First-principles data

Sr3Hf2TiPt6 [Cmmm] was studied in AM05 (remark: doubtful: it includes the strain energy of another functional's geometry), where its formation energy referenced to the P4/mmm phases of SrHfPt₂ and SrTiPt₂ equals 4.081 meV atom⁻¹.